According to DFT (r2SCAN), VMoAs2 (Pmc2_1, #26) has an elastic stiffness C44 of 137 GPa, an elastic stiffness C55 of 144 GPa and an elastic stiffness C66 of 77.0 GPa. According to DFT (r2SCAN), Mg3In2Ga2 (P-1, #2) has an elastic stiffness C24 of -6.1 GPa, an elastic stiffness C25 of -4.1 GPa, an elastic stiffness C26 of 0.9 GPa, an elastic stiffness C34 of -3.0 GPa, an elastic stiffness C35 of -0.9 GPa and an elastic stiffness C36 of -1.1 GPa. According to r2SCAN+rVV10, Al2Si2O5(OH)4 (P1, #1) has an elastic stiffness C11 of 183 GPa, an elastic stiffness C12 of 55.8 GPa, an elastic stiffness C13 of 20.4 GPa, an elastic stiffness C22 of 177 GPa, an elastic stiffness C23 of 20.3 GPa and an elastic stiffness C33 of 113 GPa. According to DFT (r2SCAN), VSbS2 (C2/c, #15) has an elastic stiffness C44 of 20.8 GPa, an elastic stiffness C55 of 12.8 GPa, an elastic stiffness C66 of 5.1 GPa, an elastic stiffness C15 of 16.7 GPa, an elastic stiffness C25 of -2.9 GPa and an elastic stiffness C35 of -6.8 GPa. According to r2SCAN+rVV10, Bi2AlTe2BrCl4 (C2/c, #15) has an elastic stiffness C11 of 44.1 GPa, an elastic stiffness C12 of 9.1 GPa, an elastic stiffness C13 of 12.8 GPa, an elastic stiffness C22 of 46.2 GPa, an elastic stiffness C23 of 21.2 GPa and an elastic stiffness C33 of 29.0 GPa. At the DFT (r2SCAN) level, Ba3CrO6 (Cmc2_1, #36) shows an elastic stiffness C11 of 55.0 GPa, an elastic stiffness C12 of 24.7 GPa, an elastic stiffness C13 of 25.5 GPa, an elastic stiffness C22 of 49.9 GPa, an elastic stiffness C23 of 25.4 GPa and an elastic stiffness C33 of 83.5 GPa. At the r2SCAN+rVV10 level, La2YScSb4 (P2/m, #10) shows an elastic stiffness C46 of 19.3 GPa. At the DFT (r2SCAN) level, Rh3Pt4Zn2 (C2/m, #12) shows an elastic stiffness C46 of 3.9 GPa. At the DFT (r2SCAN) level, YZn6Ga6 (Immm) shows an elastic stiffness C44 of 31.7 GPa, an elastic stiffness C55 of 5.6 GPa and an elastic stiffness C66 of 7.7 GPa. According to DFT (r2SCAN), Pd3PtAu2 (Cmmm, #65) has an elastic stiffness C11 of 225 GPa, an elastic stiffness C12 of 149 GPa, an elastic stiffness C13 of 180 GPa, an elastic stiffness C22 of 227 GPa, an elastic stiffness C23 of 177 GPa and an elastic stiffness C33 of 214 GPa. At the DFT (r2SCAN) level, Rb2MgHgF6 (Fm-3m) shows an elastic stiffness C11 of 111 GPa, an elastic stiffness C12 of 46.5 GPa and an elastic stiffness C44 of 23.0 GPa. According to DFT (r2SCAN), La4Ni2InGe4 (C2/m, #12) has an elastic stiffness C44 of 51.8 GPa, an elastic stiffness C55 of 27.8 GPa, an elastic stiffness C66 of 55.8 GPa, an elastic stiffness C15 of -12.9 GPa, an elastic stiffness C25 of 7.5 GPa and an elastic stiffness C35 of 5.0 GPa.